{"compound": "oxygen vacancy in amorphous In–Zn–O (In:Zn = 1:5)", "system": "site-averaged value", "method": "DD-PBE0", "remark": "a learned potential made the glass; not checked against measurements; some of its traps are shallow in r2SCAN, and may ionise in a larger cell", "E_CBM - E(2+/0) [eV]": -0.11, "(+2/0) charge transition level below the conduction band minimum, after any downhill hop in each charge state [eV]": -0.19}
{"compound": "Aurivillius-phase strontium bismuth tantalum oxide", "space_group": "Cmc21, orthorhombic", "system": "Sc substituting for Ta", "method": "HSE06", "remark": "less sure for a partly filled d or f shell; the host's gap is unsure", "E_CBM - E(2+/+) [eV]": 2.93, "E_CBM - E(+/2-) [eV]": 2.76}
{"compound": "V_O in a-In-Ga-Zn-O (In:Ga:Zn = 4:1:1)", "system": "mean for 7 oxygen sites, each surrounded by 4 In", "method": "HSE06", "remark": "a learned potential made the glass; not checked against measurements; the RPA puts such levels lower in energy; some of its traps are shallow in r2SCAN, and may ionise in a larger cell; leaves out sites that trap nothing; at some sites another trap is over 1 eV lower", "E_CBM - E(2+/0) [eV]": -0.51, "+2/0 thermodynamic charge-state transition level below the conduction band minimum, one site for both charges [eV]": -0.12}
{"compound": "one N atom replacing one O atom in a-InGaZnO4 at a reduced density of 4.75 g/cm³", "system": "oxygen site, original nearest neighbors: Ga 1.84 Å, In 2.04 Å, In 2.11 Å", "method": "HISS", "remark": "a learned potential made the glass; not checked against measurements, and a related check on crystals missed; one site in one model", "E_CBM - E(+/-) [eV]": 0.81, "E(+/-) - E_VBM [eV]": 2.56}
{"compound": "N_O in amorphous Ga-Zn oxide (Ga:Zn = 5:1)", "system": "site: O, original bonds: O–Ga 1.84 Å, O–Ga 1.88 Å, O–Ga 1.90 Å", "method": "HSE06 (relaxed in HSE06)", "remark": "a learned potential made the glass; not checked against measurements, and a related check on crystals missed; the RPA puts such levels lower in energy; one site in one model", "E_CBM - E(+/-) [eV]": 1.70}
{"compound": "interstitial O in amorphous In-Ga-Zn oxide (In:Ga:Zn = 3:1:1)", "system": "at a site where it rests at charge 0 as a peroxide ion, with O bonded to In at 2.26 Å, In at 2.29 Å, In at 2.31 Å, and O bonded to In at 2.27 Å, In at 2.28 Å", "method": "HSE06 (relaxed in HSE06)", "remark": "a learned potential made the glass; not checked against measurements, and a related check on crystals missed; the RPA puts such levels lower in energy; one site in one model; includes a lasting rearrangement of the glass", "E_CBM - E(0/2-) [eV]": 0.26}
{"compound": "interstitial O in amorphous In2O3", "system": "mean over sites", "method": "HSE06 (relaxed in HSE06)", "remark": "a learned potential made the glass; not checked against measurements, and a related check on crystals missed", "E_CBM - E(0/-) [eV]": 0.28, "E_CBM - E(-/2-) [eV]": 0.98, "E(-/2-) - E_VBM [eV]": 1.08}
{"compound": "substitutional hydrogen on an oxygen site (H_O) in amorphous SnO2", "system": "3-Sn environment, 8-site mean", "method": "HSE06", "remark": "a learned potential made the glass; not checked against measurements; the RPA puts such levels lower in energy; some of its traps are shallow in r2SCAN, and may ionise in a larger cell; at some sites another trap is over 1 eV lower", "E_CBM - E(+/-) [eV]": -0.98}